a-InGaZnO4 model prepared by cooling at 3 K/ps, 24 In atoms, defect-free, melt-quenched sample 6 by LAK on r2SCAN geometries (remark: such values missed their lab check, which had only other elements; a learned potential made the glass) => mean absolute ¹¹⁵In NQCC (C_Q) over all In nuclei 191 MHz, average absolute ¹¹⁵In NQCC (C_Q) across the 13 sites bonded to 5 O atoms 205 MHz, average absolute ¹¹⁵In NQCC (C_Q) across the 10 sites bonded to 6 O atoms 174 MHz
amorphous oxide with a metal composition of In:Ga:Zn = 1:1:4, 12 In atoms, defect-free, melt-quenched sample 5 by LAK on r2SCAN geometries (remark: such values missed their lab check, which had only other elements; a learned potential made the glass) => mean absolute ¹¹⁵In NQCC (C_Q) over all In nuclei 171 MHz, average absolute ¹¹⁵In NQCC (C_Q) across the 8 sites bonded to 5 O atoms 174 MHz, average absolute ¹¹⁵In NQCC (C_Q) across the 3 sites bonded to 6 O atoms 158 MHz